DFT results

formula; case; theory; remark; result
amorphous Si₃N₄ with surface densities of 4.3 NH₂ and 4.3 NH per nm²; reaction N-H* + Ru(PhEt)(Et-chd) → N-Ru(PhEt)(Et-chd·H)* (Ru(PhEt)(Et-chd) = (1-ethyl-1,4-cyclohexadiene)(ethylbenzene)ruthenium), supercell area 1.16 nm², p_gas = 10 Pa; transition-state theory on r²SCAN+rVV10; "this method missed its lab check on sticking probabilities; a lower path may exist; crowded by its periodic images; its edge-sharing tetrahedra may be unusually reactive; one patch of a glass that a learned potential made; the slab has a lower form; with estimated vibrations"; "log10 of the prefactor of the reaction from the adsorbed state in s⁻¹ (250 °C) 11.6; log10 of the rate constant of the reaction from the adsorbed state in s⁻¹ (250 °C) -4.6"
CaCu5-type YCu₅; cell and coordinates from the r²SCAN meta-GGA; HSE06 + Boltzmann transport with a constant mean free path; not checked against measurements; "transverse orbital magnetoresistance Δρ/ρ (averaged over three axes, with field times mean free path at 100 T nm) 2.6 %; transverse orbital magnetoresistance Δρ/ρ (averaged over three axes, with field times mean free path at 1000 T nm) 51 %; longitudinal orbital magnetoresistance Δρ/ρ (averaged over three axes, with field times mean free path at 100 T nm) 1.2 %; longitudinal orbital magnetoresistance Δρ/ρ (averaged over three axes, with field times mean free path at 1000 T nm) 18 %"
Ag_4/h-BN monolayer; lowest-energy isomer identified, without surface reaction; rev-vdW-DF2; the same calculation in r2SCAN+rVV10 missed its lab check; "binding energy per atom against isolated adatoms (positive if bound) 1.16 eV; energy to detach one atom as an isolated adatom 1.94 eV; energy per atom relative to the bulk metal 1.42 eV; binding energy per atom against free atoms (positive if bound) 1.35 eV; energy to split into adsorbed clusters of 2 and 2 atoms 0.98 eV"
Y–O bond cleavage in Y(OH)F(H₂O)-OY(OH)₂(H₂O) (a cluster model of Y₂O₃) by HF in aqueous solution; 3 extra explicit H2O, [etchant] = 1 M, incoming ligand coordinates to the metal first; LC-ωPBE-D3(BJ)/SMD//B3LYP-D4; "this method missed its lab check; includes the metal's uptake of water; the metal may hold too few waters; forms with a further bridge, which can be much lower, were left out"; "Gibbs energy of the reactant complex relative to the separated reactants (25 °C) -99.6 kJ/mol; Gibbs energy of the first transition state relative to the separated reactants (Y-F forms, 25 °C) -62.8 kJ/mol; Gibbs energy of the first intermediate relative to the separated reactants (with the bond whole and a new group other than water on the metal, 25 °C) -120.2 kJ/mol; Gibbs energy of the second intermediate relative to the separated reactants (with the bond whole and a new group other than water on the metal, 25 °C) -80.1 kJ/mol; Gibbs energy of the third transition state relative to the separated reactants (Y-O breaks, 25 °C) -79.0 kJ/mol; Gibbs energy of the product complex relative to the separated reactants (25 °C) -89.3 kJ/mol"